{"formula": "Dy10Se11S3", "sg": "P2/m", "xc": "r²SCAN+rVV10", "bulk elastic modulus [GPa]": 77}